First-principles data

Q: What does r²SCAN give for Ag$_{2}$PF$_{6}$ [C2/c, No. 15]?
A: The mean Bader charge (Ag) is 0.43 e, the mean Bader charge (P) is 4.00 e and the mean Bader charge (F) is -0.81 e.

Task: estimate the r2SCAN+U+rVV10 result for Cs3Co2Br8 [R-3m].
Answer: site moments (Co) 2.49 μB

Q: What does r2SCAN+rVV10 give for K$_{2}$NaLuP$_{2}$ [Ibam, No. 72]?
A: The formation energy is -0.9 eV/atom.

Task: estimate the r2SCAN+rVV10 shifted to the HSE06 gap result for Ba$_{3}$Bi$_{2}$Se$_{6}$ [C2/m, No. 12].
Answer: theoretical onset above band gap 0.71 eV, onset of direct absorption at 10 per μm 2.60 eV, direct absorption at 589 nm 1.7 per μm and efficiency of an ideal solar cell 0.5 μm thick by direct absorption 16.9 %

Q: What does r²SCAN give for Na$_{3}$Sm$_{3}$HfS$_{8}$ [R-3m, No. 166]?
A: The hole mass (in the ab plane) is 1.0 m_e and the hole mass (along c) is 1.7 m_e.

Q: What does r2SCAN+U shifted to the HSE06 gap give for Sr$_{2}$YCu$_{2}$NiO$_{7}$ [Ima2, No. 46]?
A: The theoretical onset above band gap is 0.20 eV, the onset of direct absorption at 10 per μm is 2.60 eV, the direct absorption at 589 nm is 0.00 per μm and the efficiency of an ideal solar cell 0.5 μm thick by direct absorption is 14.9 %.

Q: What does r²SCAN give for Sc$_{3}$Cu [Pnma, No. 62]?
A: The absorption of a small sphere in water (400 to 700 nm) is 19 μm²/μm³ and the absorption of a small sphere in water (700 to 1350 nm) is 4.6 μm²/μm³.

Task: estimate the HSE06 result for tetragonal silicon(IV) sulfide [I-42d, No. 122].
Answer: theoretical band gap 4.2 eV

Q: What does r2SCAN+rVV10 give for Ba2Ca2Sb2Se [I4/mmm]?
A: The energy above hull is 75 meV/atom, the cohesive energy is 3.98 eV/atom, the density is 4.38 g/cm³ and the formation energy with spin-orbit coupling is -1.524 eV/atom.

Q: What does r²SCAN give for Ti$_{5}$Ga$_{2}$Sn [I4/mcm, No. 140]?
A: The formation energy is -0.4 eV/atom.

Q: What does r²SCAN give for B20 rhenium monosilicide?
A: The interband ε2 (0.5 eV) is 33, the interband ε2 (0.75 eV) is 40, the interband ε2 (1 eV) is 46, the interband ε2 (1.25 eV) is 24, the interband ε2 (1.5 eV) is 10 and the interband ε2 (2 eV) is 11.

Task: estimate the r²SCAN result for ScAg$_{2}$Ga [P6$_{3}$/mmc, No. 194].
Answer: states at the Fermi level 0.58 per eV per atom